DFT results

When NaBa2ReO6 (Fm-3m) is calculated with DFT-HSE06, the theoretical minimum vertical gap between the valence and conduction bands is 3.35 eV.
We ran r2SCAN+U on KNaV2O6 (C2/c) and found that its theoretical energy band gap is 3.7 eV.
We ran DFT-r2SCAN on Cs₂PbO₃ (Cmcm) and found that its density ρ is 6.37 g cm⁻³, its signed distance to the hull of all other phases (positive above) is -59 meV/atom and its cohesive energy of the solid is 3.47 eV atom⁻¹.
We ran DFT-r2SCAN on Ba₄Fe₃HfO₁₂ (R3m) and found that its ΔHf is -2.6 eV atom⁻¹.